We ran r2SCAN on an O atom (neighbours Ga at 1.84 Å (which has 4 O), Ga at 1.91 Å (4 O), Zn at 2.00 Å (4 O); 3.77 Å from the defect) at an O vacancy holding one H (charge 0; as H on metal; the missing O was bonded to 1 In, 1 Ga and 1 Zn; nearest metals Ga at 1.3 Å, Zn at 2.2 Å, In at 2.3 Å, In at 3.1 Å and Ga at 3.5 Å) in amorphous InGaZnO4 generated with a cooling rate of 270 K/ps (remark: a learned potential made the glass; it may ionize in a larger cell; this form is never the stable one in HSE06) and found that its net s spin on the atom (in its PAW sphere) is 0.005 electrons and its net p spin on the atom (in its PAW sphere) is 0.028 electrons.